[LDA] HfZrTaSe6 in P312, two-dimensional (2D) nanosheet, 1 layer thick (remark: doubtful: it includes the strain energy of another functional's geometry): formation energy from the elements = -1.08 eV atom⁻¹
[r2SCAN] VMoNi4 in C2/m (remark: doubtful: it includes the strain energy of another functional's geometry): formation energy from the elements = -0.13 eV atom⁻¹
[SevenNet-l3i5 (machine-learned potential)] ordered CdTe0.25Se0.75 in P-43m: formation energy from the elements = -0.58 eV atom⁻¹
[PBE] Sr2ZrRuO6 in I4/m (remark: doubtful: it includes the strain energy of another functional's geometry): formation energy from the elements = -2.56 eV atom⁻¹
[PBEsol] ordered AgTa0.5Nb0.5O3 in R3: formation energy from the elements = -1.95 eV atom⁻¹
[r2SCAN+D3(BJ)] InS in P6_3/mmc (remark: doubtful: it includes the strain energy of another functional's geometry): formation energy from the elements = -0.77 eV atom⁻¹ [observed: InS (Pnnm): formation enthalpy = -138.1 kJ/mol (298.15 K)]
[PBE] ordered Sc0.6Al0.4N in C2/m (remark: doubtful: it includes the strain energy of another functional's geometry): formation energy from the elements = -1.61 eV atom⁻¹
[MACE-MPA-0+D3(BJ) (machine-learned potential)] ordered GaTe0.25Se0.75 in P3m1: formation energy from the elements = -0.52 eV atom⁻¹
[PBE] LiSrB3S6 in Cc: formation energy from the elements = -0.92 eV atom⁻¹
[LDA] ordered SnSb2S1.5Te2.5 in Pm (remark: doubtful: it includes the strain energy of another functional's geometry): formation energy from the elements = -0.19 eV atom⁻¹
[PBE+D3] Li2CdSiO4 in C2221: formation energy from the elements = -2.22 eV atom⁻¹
[MACE-MPA-0 (machine-learned potential)] ScSbSeTe2 in R3m, two-dimensional (2D) nanosheet, 1 layer thick (remark: doubtful: it includes the strain energy of another functional's geometry): formation energy from the elements = -0.76 eV atom⁻¹